Calculated properties

| Crystal | System | Functional | Minimum Al–O bond length [angstrom] | Length of the longest aluminum–oxygen bond [angstrom] | Al–C bond length to the adsorbate [angstrom] |
|---|---|---|---|---|---|
| bare α-Al2O3(0001) | surface Al atom (bonded to 3 O, and to C of the adsorbate; 0.5 Å above the adsorbate-free surface's top heavy atom) beside intact adsorbed C2H2, coverage 0.73 per nm² | r2SCAN+rVV10 | 1.72 | 1.93 | 1.92 |